Bi2O2Se (space group I4/mmm), +1.2% biaxial strain in the (110) plane by PET-OMAD-S (machine-learned potential) (remark: without LO-TO splitting) => highest phonon wavenumber at q = 0 (without LO–TO splitting) 420 1/cm
In$_3$Al$_2$BN$_6$ (space group P31m), +0.5% [0001] uniaxial strain by PET-MAD-S 1.6 (machine-learned potential) => volume per atom 12.0 Å^3/atom
Ge$_3$SiC (space group R3m) by DFT (PBEsol) => cell length a 3.673 Å, unit-cell edge length c 45.62 Å, mass density 4.823 g/cc, mean NN distance 2.163 Å, minimum first-shell coordination distance d$_{min}$ of Ge 1.983 Å, distance from Ge to its farthest first-shell neighbor 2.448 Å
Pb$_3$ZrNb$_2$O$_9$ (space group P4/mmm), +1% equibiaxial strain in (001) by r2SCAN meta-GGA => volume per atom 13.9 Å^3/atom
InAuSb$_2$ (space group P3m1) by DFT (PBE) => minimum optical phonon frequency ω$_{min}$ at the Γ point (imaginary modes negative) 26.58 1/cm
Zn$_3$Ga (space group Immm), +1% equibiaxial strain in (001) by DFT-LDA => DOS within ~0.2 eV of E$_F$ 0.290 states/eV per atom, Fermi-surface average of v$_F$ 13.05 10⁵ m/s
Li$_2$CrTe$_2$ (space group P$\bar{4}$m2) by HSE03 => magnetic moment per atom 0.80 μB/atom
beta-Ni$_3$Sb (space group Fm$\bar{3}$m) by revPBE => heat of formation -0.10 eV atom⁻¹ [measured: Ni3Sb (δ, Pmmn): formation enthalpy -75.3 kJ/mol]